1. MgF2 (magnesium fluoride) (Pn-3m): r2SCAN net moment 0.0 μB/atom
2. AlTiTaO6 (P321): HSE06 net moment 0.0 μB/atom
3. β-CrPO4 (Cmcm): r²SCAN+U net moment 0.0 μB/atom
4. NiMnAl2O6 (R3): r²SCAN+U net moment 0.1 μB/atom
5. HfZnP (P3m1): r²SCAN+rVV10 net moment 0.0 μB/atom
6. TiCu3Au2 (Pmm2): r2SCAN net moment 0.0 μB/atom
7. ordered InTe0.5S2.5 (Cm): r²SCAN+rVV10 net moment 0.0 μB/atom
8. SrMo2O7 (Pa-3): r2SCAN net moment 0.0 μB/atom
9. Li2MnRh2O5 (P3m1): r²SCAN+U net moment 0.0 μB/atom
10. RuAu3P3 (P2_1/c): r²SCAN+rVV10 net moment 0.0 μB/atom
11. CuMgGe3N5 (P2_1): r2SCAN net moment 0.0 μB/atom
12. CoFe3In3SnO12 (P6_3mc): r²SCAN+U net moment 0.0 μB/atom
13. SrTa3O4 (Pbcm): r2SCAN net moment 0.0 μB/atom
14. MnRu2Se5 (R3m): r²SCAN+rVV10 (remark: the magnetic order is undecided) net moment 0.0 μB/atom
15. NaSnTe (P-3m1): optB86b-vdW net moment 0.0 μB/atom
16. ScAlP (Cmcm): r²SCAN+rVV10 net moment 0.0 μB/atom